Computed values

Calculations on Cs₂LiEuBr₆ in No. 225 with r2SCAN+rVV10 yield a ΔEf of -1.96 eV atom⁻¹. Calculations on Ba₆IrAu₂ in No. 58 with r2SCAN yield a ΔEf of -0.49 eV atom⁻¹. Calculations on Cs₂CuCrSe₄ in No. 70 with r2SCAN+rVV10 yield a ΔEf of -0.90 eV atom⁻¹. With r2SCAN+rVV10, we obtain for KLaP2Se6 in P21/c a ΔEf of -1.02 eV atom⁻¹. Calculations on Mg₂AuGa in No. 123 with r2SCAN yield a ΔEf of -0.37 eV atom⁻¹. Calculations on GaPaV2O8 in Cmmm with r2SCAN yield a ΔEf of -2.77 eV atom⁻¹. Calculations on RbTl₂V₃F₁₂ in No. 166 with r2SCAN+U yield a ΔEf of -2.95 eV atom⁻¹. Calculations on Ba₂PtNpO₆ in No. 12 with r2SCAN+U yield a ΔEf of -2.68 eV atom⁻¹. With r2SCAN+rVV10, we obtain for C14H8N2S2 in P21/c a ΔEf of 0.05 eV atom⁻¹. Calculations on Rb₄ZnF₆ in No. 167 with r2SCAN yield a ΔEf of -2.84 eV atom⁻¹. With r2SCAN, we obtain for Ba₂RhPdIn₄ in No. 38 a ΔEf of -0.64 eV atom⁻¹. With r2SCAN+rVV10, we obtain for RbCdCl₂F in No. 123 a ΔEf of -2.11 eV atom⁻¹.